AlCo2Nb2Sb (space group I-42d, No. 122) by DFT (r2SCAN) -> niobium 4d occupation number per atom 4.3, occupied Nb 4d band center relative to the valence band maximum -2.17 eV, cobalt 3d occupation number per atom 7.9, occupied Co 3d band center relative to the valence band maximum -1.74 eV, aluminum 3p occupation number per atom 2.4, occupied Al 3p band center relative to the valence band maximum -2.10 eV
Fe3InGe2 (space group P6/mmm) by DFT (r2SCAN) -> iron 3d occupation number per atom 6.8, mean energy of the filled iron 3d states measured from the Fermi level -2.69 eV, indium 5s occupation number per atom 1.4, mean energy of the filled indium 5s states measured from the Fermi level -5.98 eV, indium 5p occupation number per atom 2.1, mean energy of the filled indium 5p states measured from the Fermi level -3.31 eV
CrB-type GaLa by DFT (r2SCAN) -> lanthanum 5d occupation number per atom 2.0, mean energy of the filled lanthanum 5d states measured from the Fermi level -1.44 eV, lanthanum 4f occupation number per atom 0.1, mean energy of the filled lanthanum 4f states measured from the Fermi level -0.97 eV, gallium 4s occupation number per atom 1.1, mean energy of the filled gallium 4s states measured from the Fermi level -5.89 eV
Nb3RhS6 (space group P6322, No. 182) by DFT (r2SCAN) -> rhodium 4d occupation number per atom 7.9, mean energy of the filled rhodium 4d states measured from the Fermi level -3.36 eV, niobium 4d occupation number per atom 4.2, sulfur 3p occupation number per atom 4.4, mean energy of the filled sulfur 3p states measured from the Fermi level -4.47 eV
Sm2Fe17N3 (SmFeN) (space group R-3m, No. 166) by DFT (r2SCAN) -> samarium 5d occupation number per atom 2.3, mean energy of the filled samarium 5d states measured from the Fermi level -2.69 eV, iron 3d occupation number per atom 6.7, mean energy of the filled iron 3d states measured from the Fermi level -2.67 eV, nitrogen 2p occupation number per atom 4.3, mean energy of the filled nitrogen 2p states measured from the Fermi level -5.40 eV
Mg2Ir3P (space group R-3m) by DFT (r2SCAN) -> iridium 5d occupation number per atom 8.2, mean energy of the filled iridium 5d states measured from the Fermi level -2.94 eV, phosphorus 3p occupation number per atom 3.5, mean energy of the filled phosphorus 3p states measured from the Fermi level -5.84 eV
FeGdCsO3 (space group P21/m, No. 11) by r2SCAN+U -> iron 3d occupation number per atom 6.2, occupied Fe 3d band center relative to the valence band maximum -4.05 eV, oxygen 2p occupation number per atom 5.1, occupied O 2p band center relative to the valence band maximum -3.26 eV
Co3Nb2B2 (space group C2/m, No. 12) by DFT (r2SCAN) -> niobium 4d occupation number per atom 4.2, mean energy of the filled niobium 4d states measured from the Fermi level -3.08 eV, cobalt 3d occupation number per atom 7.7, mean energy of the filled cobalt 3d states measured from the Fermi level -2.62 eV, boron 2p occupation number per atom 2.7, mean energy of the filled boron 2p states measured from the Fermi level -4.06 eV
RbBCl3 (space group Pnnm, No. 58) by r2SCAN+rVV10 -> rubidium 4p occupation number per atom 6.0, occupied Rb 4p band center relative to the valence band maximum -9.43 eV, boron 2p occupation number per atom 2.2, chlorine 3p occupation number per atom 5.4, occupied Cl 3p band center relative to the valence band maximum -2.53 eV
SnCu2Y2Si (space group P-6m2, No. 187) by DFT (r2SCAN) -> tin 5p occupation number per atom 3.4, mean energy of the filled tin 5p states measured from the Fermi level -2.60 eV, silicon 3p occupation number per atom 3.4, mean energy of the filled silicon 3p states measured from the Fermi level -2.69 eV
CsBeVTe3 (space group P21/m) by r2SCAN+rVV10 -> cesium 5p occupation number per atom 6.0, occupied Cs 5p band center relative to the valence band maximum -9.29 eV, vanadium 3d occupation number per atom 3.8, occupied V 3d band center relative to the valence band maximum -1.44 eV, tellurium 5s occupation number per atom 1.7, occupied Te 5s band center relative to the valence band maximum -11.10 eV
FeMn2TaC (space group P4/mmm, No. 123) by DFT (r2SCAN) -> carbon 2p occupation number per atom 3.4, mean energy of the filled carbon 2p states measured from the Fermi level -5.56 eV
Fe4EuKP4 (space group P4/mmm, No. 123) by DFT (r2SCAN) -> potassium 3p occupation number per atom 6.0, mean energy of the filled potassium 3p states measured from the Fermi level -14.49 eV, europium 5d occupation number per atom 1.8, europium 4f occupation number per atom 6.8, mean energy of the filled europium 4f states measured from the Fermi level -0.41 eV, iron 3d occupation number per atom 6.8
PdNb2Ti (space group F-43m, No. 216) by DFT (r2SCAN) -> titanium 3d occupation number per atom 2.7, mean energy of the filled titanium 3d states measured from the Fermi level -1.63 eV, niobium 4d occupation number per atom 4.4, mean energy of the filled niobium 4d states measured from the Fermi level -1.86 eV, palladium 4d occupation number per atom 9.1, mean energy of the filled palladium 4d states measured from the Fermi level -4.15 eV
ZnPd6Ca2B (space group R-3m, No. 166) by DFT (r2SCAN) -> palladium 4d occupation number per atom 9.4, mean energy of the filled palladium 4d states measured from the Fermi level -2.92 eV, zinc 3d occupation number per atom 10, mean energy of the filled zinc 3d states measured from the Fermi level -7.21 eV, boron 2p occupation number per atom 2.4, mean energy of the filled boron 2p states measured from the Fermi level -4.71 eV
Ta2C (ditantalum carbide) (space group P-31m, No. 162) by DFT (r2SCAN) -> tantalum 5d occupation number per atom 3.9, mean energy of the filled tantalum 5d states measured from the Fermi level -2.82 eV, carbon 2p occupation number per atom 3.3, mean energy of the filled carbon 2p states measured from the Fermi level -4.54 eV